{"formula": "4H-SiC", "sg": "P63mc", "case": "Mg on Si's site next to Mg on Si's site, 4H polytype, charge 0, spin 2, on the hexagonal site of Si and the quasi-cubic site of Si, about C1 symmetry, nucleus: Si with 4 C at 1.82 to 1.89 Å, 1.82 Å from the atom with the most spin", "xc": "PBEsol on HSE06 geometries", "remark": "a state with opposed spins is lower; the ground state is unsure", "N↑ − N↓ in the atom's Voronoi cell [electrons]": 0.021}
{"formula": "monoclinic HfO2", "sg": "P21/c", "case": "Os on Hf's site, charge +3, spin 1/2, about C1 symmetry, nucleus: Os with 7 O at 1.83 to 2.16 Å, part of the defect and with the most spin", "xc": "DD-PBE0 on HSE06 geometries", "N↑ − N↓ in the atom's Voronoi cell [electrons]": 0.657}
{"formula": "diamond cubic silicon", "case": "Cr at an interstitial site complexed with a substitutional Zn atom, charge +1, spin 3/2, about C3v symmetry, nucleus: Si with 4 Si at 2.34 to 2.40 Å and 1 Cr at 2.57 Å, 2.57 Å from the atom with the most spin, mean of 3 alike", "xc": "PBEsol on HSE06 geometries", "remark": "may be spin-contaminated", "N↑ − N↓ in the atom's Voronoi cell [electrons]": 0.069}